DFT results

## Mg6Ni7Al16 (space group Fm-3m)
DFT-r2SCAN results
volume-normalised absorption cross-section of a small spherical particle in water over 400–700 nm: 13 μm²/μm³
volume-normalised absorption cross-section of a small spherical particle in water over 700–1350 nm: 3.2 μm²/μm³

## Ni2GaTe3 (space group P-3m1)
r2SCAN+rVV10 results
volume-normalised absorption cross-section of a small spherical particle in water over 400–700 nm: 17 μm²/μm³
volume-normalised absorption cross-section of a small spherical particle in water over 700–1350 nm: 3.8 μm²/μm³

## La2PdCu2 (space group C2/m)
DFT-r2SCAN results
volume-normalised absorption cross-section of a small spherical particle in water over 400–700 nm: 22 μm²/μm³
volume-normalised absorption cross-section of a small spherical particle in water over 700–1350 nm: 5.2 μm²/μm³

## Pd8GaBi2 (space group C2/m)
DFT-r2SCAN results
volume-normalised absorption cross-section of a small spherical particle in water over 400–700 nm: 19 μm²/μm³
volume-normalised absorption cross-section of a small spherical particle in water over 700–1350 nm: 4.4 μm²/μm³

## Sc5ZrAl6 (space group Immm)
DFT-r2SCAN results
volume-normalised absorption cross-section of a small spherical particle in water over 400–700 nm: 14 μm²/μm³
volume-normalised absorption cross-section of a small spherical particle in water over 700–1350 nm: 3.6 μm²/μm³

## La3SbAs2 (space group Immm)
r2SCAN+rVV10 results
volume-normalised absorption cross-section of a small spherical particle in water over 400–700 nm: 11 μm²/μm³
volume-normalised absorption cross-section of a small spherical particle in water over 700–1350 nm: 4.7 μm²/μm³

## LaRh3Pt2 (space group P6/mmm)
DFT-r2SCAN results
volume-normalised absorption cross-section of a small spherical particle in water over 400–700 nm: 13 μm²/μm³
volume-normalised absorption cross-section of a small spherical particle in water over 700–1350 nm: 3.5 μm²/μm³

## Ba2Zn3In4Al (space group P-4m2)
DFT-r2SCAN results
volume-normalised absorption cross-section of a small spherical particle in water over 400–700 nm: 14 μm²/μm³
volume-normalised absorption cross-section of a small spherical particle in water over 700–1350 nm: 6.7 μm²/μm³